At the DFT-PBEsol level, neutral interstitial hydrogen (H_{i}) in willemite-II Si3N4 (N-rich case, periodic cell with 28 atoms) shows a formation energy E_f of 2.94 eV.
At the DFT-PBEsol level, a neutral Al vacancy in ScAl3N4 (space group Pm-3m) (32-atom cell, from the pure elements) shows a formation energy E_f of 6.91 eV.
At the MACE-MPA-0 (machine-learned potential) level, neutral interstitial nitrogen (N_{i}) in PtZn2 intermetallic (space group Fm-3m) (24-atom cell, chemical potentials of the pure elements) shows a formation energy E_f of 2.03 eV.
At the DFT-r2SCAN level, neutral interstitial boron (B_{i}) in half-Heusler LaPtBi (24-atom cell, chemical potentials of the pure elements) shows a formation energy E_f of 3.43 eV.
According to DFT-PBE, a neutral vacancy on the arsenic sublattice (V_{As}) in RbMg2AsSe (space group I-4m2) (biaxially strained by -1% in the (001) plane (ordered-cell indices), supercell of 25 atoms, chemical potentials of the pure elements) (remark: doubtful: it includes the strain energy of another functional's geometry) has a formation energy E_f of 2.57 eV.
According to SevenNet-l3i5 (machine-learned potential), neutral interstitial copper (Cu_{i}) in NbSiC2 (space group R3m) (28-atom cell, chemical potentials of the pure elements) has a formation energy E_f of 1.43 eV.
According to DFT-PBE, neutral antisite antimony on the aluminum sublattice (Sb_{Al}) in ordered Al0.25In0.75Sb0.25As0.75 (space group R3m) (32-atom cell, chemical potentials of the pure elements) (remark: doubtful: it includes the strain energy of another functional's geometry) has a formation energy E_f of 2.26 eV.
According to DFT-r2SCAN, a neutral Ga-on-Al antisite in Li3Al2GaO6 (space group C2/m) (48-atom cell, from the pure elements) has a formation energy E_f of 3.21 eV.
According to SevenNet-l3i5+D3(BJ) (machine-learned potential), a neutral vacancy on the arsenic sublattice (V_{As}) in CuAu-ordered In0.5Al0.5As (in-plane strain: +2% biaxial, plane: (001), cell size: 32 atoms, μ_i = μ_i(pure element)) has a formation energy E_f of 2.61 eV.
At the DFT-r2SCAN level, a neutral S-on-Se antisite in CuAlSSe (space group Cm) (under -2.25% of biaxial strain in the (11-20) plane (on the ordered crystal's own axes), 36-atom cell, from the pure elements) shows a formation energy E_f of -0.32 eV.
According to MACE-MPA-0 (machine-learned potential), neutral antisite sulfur on the tungsten sublattice (S_{W}) (site 1 of 2) in a sheet of NbW2S6 (niobium tungsten sulfide) (27-atom cell, chemical potentials of the pure elements) has a formation energy E_f of 4.38 eV.
According to AM05, a neutral vacancy on the chlorine sublattice (V_{Cl}) (site 2 of 2) in Na3Li3Cl4I2 (space group P2/m) (24-atom cell, chemical potentials of the pure elements) (remark: doubtful: it includes the strain energy of another functional's geometry) has a formation energy E_f of 4.25 eV.
According to DFT-PBE, neutral interstitial carbon (C_{i}) in W2MoN3 (tungsten molybdenum nitride) (space group P-6m2) (24-atom cell, chemical potentials of the pure elements) (remark: doubtful: it includes the strain energy of another functional's geometry) has a formation energy E_f of 4.25 eV.
At the DFT (LDA) level, a neutral vacancy on the tellurium sublattice (V_{Te}) in Sb2Se2Te (space group R3m) (in-plane strain: +2% biaxial, plane: (0001), cell size: 35 atoms, μ_i = μ_i(pure element)) (remark: doubtful: it includes the strain energy of another functional's geometry) shows a formation energy E_f of 1.75 eV.
At the SevenNet-l3i5 (machine-learned potential) level, neutral antisite selenium on the sulfur sublattice (Se_{S}) (next to 4 Zn) in ordered Cd0.5Zn0.5S0.5Se0.5 (space group P3m1) (32-atom cell, chemical potentials of the pure elements) shows a formation energy E_f of 0.04 eV.
According to MACE-MPA-0 (machine-learned potential), a neutral vacancy on the cesium sublattice (V_{Cs}) in CsPbBr3 (cesium lead bromide) (space group I4/mcm) (30-atom cell, chemical potentials of the pure elements) has a formation energy E_f of 3.79 eV.
At the DFT-PBEsol level, a neutral vacancy on the germanium sublattice (V_{Ge}) (site 5 of 5) in ordered Sn0.2Ge0.8 (space group Cm) (Ge-rich case, periodic cell with 30 atoms) shows a formation energy E_f of 2.08 eV.
At the r²SCAN+rVV10 level, a neutral vacancy on the sulfur sublattice (V_{S}) in wurtzite ZnS (Zn-rich case, periodic cell with 36 atoms) (remark: doubtful: it includes the strain energy of another functional's geometry) shows a formation energy E_f of 2.17 eV.
According to DFT-PBE, a neutral vacancy on the phosphorus sublattice (V_{P}) (next to 1 Ga and 3 In) in CuPt-type In0.5Ga0.5P (28-atom cell, chemical potentials of the pure elements) (remark: doubtful: it includes the strain energy of another functional's geometry) has a formation energy E_f of 1.92 eV.
According to MACE-MPA-0 (machine-learned potential), neutral antisite gallium on the scandium sublattice (Ga_{Sc}) in ordered ScIn0.5Ga0.5O3 (space group P-3m1) (30-atom cell, chemical potentials of the pure elements) has a formation energy E_f of 3.84 eV.
At the MACE-MPA-0 (machine-learned potential) level, a neutral Ge vacancy (4-fold site) in Ge5SiN8 (space group R-3m) (28-atom cell, from the pure elements) shows a formation energy E_f of 6.06 eV.
At the DFT-r2SCAN level, a neutral O vacancy (site 8 of 8) in Zn3Al2SnO8 (space group Cm) (28-atom cell, from the pure elements) shows a formation energy E_f of 4.41 eV.
At the PET-OMat-S (machine-learned potential) level, a neutral vacancy on the carbon sublattice (V_{C}) (5-fold site) in KLaC4 (potassium lanthanum carbide) (space group C2) (24-atom cell, chemical potentials of the pure elements) shows a formation energy E_f of 2.69 eV.
At the PET-OMAD-S (machine-learned potential) level, neutral antisite zirconium on the hafnium sublattice (Zr_{Hf}) in ordered Hf0.75Zr0.25N (space group Pm-3m) (32-atom cell, chemical potentials of the pure elements) shows a formation energy E_f of -0.14 eV.